Simulation summary

formula  space group  method  remark  CBM effective mass [m_0]
RhRb₄O₄  C2/m, #12  TASK  doubtful  7.33